a free-standing (100) film of 2 cation layers cut from cubic (Fm-3m) ZrO2 (bare, held to its symmetry) was studied in r²SCAN+rVV10 (remark: not checked against measurements; keeps its phase only while its symmetry is held), where its avg. bond length (cation layer no. 1 from the surface, top/bottom avg.) equals 2.162 angstrom.

Within r²SCAN+rVV10, an isolated slab with 7 metal-atom layers built from bulk ferroelectric Pca21 Hf0.5Zr0.5O2 in the (110) orientation ([001] polar axis, Hf and Zr on alternating atomic planes, pristine surfaces) (remark: not checked against measurements) is found to have an average bond distance in metal layer 1 counting from the face with the higher vacuum energy of 2.039 angstrom, an average bond distance in metal layer 2 counting from the face with the higher vacuum energy of 2.140 angstrom, an average bond distance in metal layer 3 counting from the face with the higher vacuum energy of 2.138 angstrom, an average bond distance in metal layer 4 counting from the face with the higher vacuum energy of 2.140 angstrom, an average bond distance in metal layer 5 counting from the face with the higher vacuum energy of 2.136 angstrom and an average bond distance in metal layer 6 counting from the face with the higher vacuum energy of 2.132 angstrom.